{"compound": "Se + Tl system (two neutral atoms in free space)", "system": "zero of energy at infinitely separated atoms, lowest electronic state obtained", "method": "scalar-relativistic ωB97M-V", "remark": "not checked against measurements", "interaction energy at a separation of 0.35 Å [eV]": 9448.5, "interaction energy at a separation of 0.4 Å [eV]": 6525.4, "interaction energy at a separation of 0.45 Å [eV]": 4609.4, "interaction energy at a separation of 0.5 Å [eV]": 3283.1, "interaction energy at a separation of 0.6 Å [eV]": 1751.4, "interaction energy at a separation of 0.7 Å [eV]": 1012.4}